DFT results

titanium nitride bromide (TiNBr) (No. 166) (in the ZrNBr lattice) was studied in PBEsol+DMFT, where its largest persistent d-electron local moment in the paramagnet equals 0.009 μ_B and its largest equal-time local magnetic moment of any d shell equals 1.322 μ_B.
Co3N (P6322) (-1.5% biaxial strain in the (11-20) plane) was studied in PBEsol+DMFT, where its largest persistent d-electron local moment in the paramagnet equals 0.489 μ_B, its largest equal-time local magnetic moment of any d shell equals 1.545 μ_B and its QP mass enhancement equals 1.987.
Within PBEsol+DMFT, Ru2O2IBr3 (P1) is found to have a largest persistent d-electron local moment in the paramagnet of 0.152 μ_B, a largest equal-time local magnetic moment of any d shell of 1.550 μ_B and a QP mass enhancement of 1.170.
Within PBEsol+DMFT, Mn2InSbO6 (No. 146) (in the Mg2InSbO6 lattice) is found to have a largest persistent d-electron local moment in the paramagnet of 4.839 μ_B and a largest equal-time local magnetic moment of any d shell of 4.855 μ_B.
Within PBEsol+DMFT, bismuth sodium titanate (NaBiTi2O6) (No. 25) is found to have a largest persistent d-electron local moment in the paramagnet of 0.000 μ_B and a largest equal-time local magnetic moment of any d shell of 1.199 μ_B.
Within PBEsol+DMFT, Ta5V (No. 123) is found to have a largest persistent d-electron local moment in the paramagnet of 0.583 μ_B, a largest equal-time local magnetic moment of any d shell of 1.935 μ_B and a QP mass enhancement of 1.151.
Within PBEsol+DMFT, Sr2Ni2GaGe (No. 99) is found to have a largest persistent d-electron local moment in the paramagnet of 0.082 μ_B, a largest equal-time local magnetic moment of any d shell of 0.974 μ_B and a QP mass enhancement of 1.163.
TiAu3 (No. 69) was studied in PBEsol+DMFT, where its largest persistent d-electron local moment in the paramagnet equals 0.385 μ_B, its largest equal-time local magnetic moment of any d shell equals 1.690 μ_B and its QP mass enhancement equals 1.311.